According to rev-vdW-DF2, the dissociation of adsorbed HCHO into adsorbed CH2 and O on CO-precovered Ir(111) (7.8 CO per nm²) (periodic surface cell of 1.03 square nanometres) (remark: the layer rearranges into a higher form than its reference, and a lower one may exist) has a transition-state C–O bond length for the bond being broken of 2.15 Å, a magnitude of the TS imaginary frequency with the slab atoms held fixed of 359 cm-1, a net Bader charge of the adsorbate at the transition state of -0.68 e and a ZPE correction to the forward barrier of -0.06 eV. At the rev-vdW-DF2 level, CH3OH(ads) → CH3(ads) + OH(ads) on F-covered Ru(0001), initial F coverage 11.8 atoms nm⁻² (periodic surface cell of 1.02 square nanometres) shows a transition-state C–O bond length for the bond being broken of 2.16 Å, a magnitude of the TS imaginary frequency with the slab atoms held fixed of 286 cm-1, a net Bader charge of the adsorbate at the transition state of 0.08 e and a ZPE correction to the forward barrier of -0.11 eV. At the rev-vdW-DF2 level, O atom transfer from adsorbed CH3C(O)CHC(CH2)O to the Al-terminated NiAl(100) surface, leaving CH3CCHC(CH2)O* shows a transition-state C–O bond length for the bond being broken of 2.21 Å, a magnitude of the TS imaginary frequency with the slab atoms held fixed of 209 cm-1, a net Bader charge of the adsorbate at the transition state of -3.43 e and a ZPE correction to the forward barrier of -0.05 eV.